Simulation summary

## beta-trisilicon tetranitride, Sn replacing Si, zero net charge
PBEsol (partly with r2SCAN force constants) + T-matrix results
remark: not checked against measurements; this method makes the pure crystal's conductivity far too high
f_res,min from the phonon scattering phase shifts, sharp or broad resonance: 3.8 THz

## wurtzite aluminium nitride, Se replacing N, q = +1
HSE06 (partly with r2SCAN force constants) + T-matrix results
remark: not checked against measurements; the defect's scattering is probably a little low; a charged defect's resonance can depend on the cell's size
f_res,min from the phonon scattering phase shifts, sharp or broad resonance: 3.9 THz

## c-boron nitride, Cl replacing N, zero net charge
HSE06 (partly with r2SCAN force constants) + T-matrix results
remark: not checked against measurements; from a small supercell, whose images affect the defect strongly
f_res,min from the phonon scattering phase shifts, sharp or broad resonance: 11 THz

## ZnInGaO4 (IGZO) [No. 160], B replacing Zn, ordered model, q = +1
PBEsol (partly with r2SCAN force constants) + T-matrix results
remark: not checked against measurements; the defect's scattering is probably a little low; a charged defect's resonance can depend on the cell's size; the real, disordered material conducts heat much less well
f_res,min from the phonon scattering phase shifts, sharp or broad resonance: 2.4 THz

## zinc-blende Ge0.5Si0.5, Rh replacing Si, ordered cell, neutral defect with 1 unpaired spin
HSE06 (partly with r2SCAN force constants) + T-matrix results
remark: not checked against measurements; leaves out scattering by the defect's spin or reorientation; rough, as its electronic state depends on the k-points; the real, disordered material conducts heat much less well
f_res,min from the phonon scattering phase shifts, sharp or broad resonance: 1.2 THz

## wurtzite ZnO [P63mc], vacancy on O's site, neutral
r2SCAN + T-matrix results
remark: not checked against measurements; a lower structure may have been missed; this charge state may not be the stable one
f_res,min from the phonon scattering phase shifts, sharp or broad resonance: 2.7 THz

## zinc-blende ZnSe [F-43m], B on Zn's site, charge +1
HSE06 (partly with r2SCAN force constants) + T-matrix results
remark: not checked against measurements; the defect's scattering is probably a little low; a charged defect's resonance can depend on the cell's size
f_res,min from the phonon scattering phase shifts, sharp or broad resonance: 3.1 THz

## 3C-carborundum [No. 216], La replacing Si, electrically neutral, paramagnetic with 1 unpaired e⁻
r2SCAN + T-matrix results
remark: not checked against measurements; leaves out scattering by the defect's spin or reorientation
f_res,min from the phonon scattering phase shifts, sharp or broad resonance: 2.4 THz